Compound & Symmetry & Case & experiment & Method & Static relative permittivity \\
\hline
tetragonal YOBr & P4/nmm & - & - & PBEsol & 13.1 \\
rhombohedral TiSrO$_3$ & R$\bar{3}$ & - & TiSrO3 (cubic, Pm-3m): static permittivity = 310 & PBEsol & 17.3 \\
tetragonal HgRb$_2$GeSe$_4$ & I$\bar{4}$2m & (100) biaxial strain, ε = -1% & - & r2SCAN & 9.6 \\
rhombohedral AgBa$_2$NaBr$_6$ & R3 & - & - & r2SCAN+D3(BJ)-ATM & 7.1 \\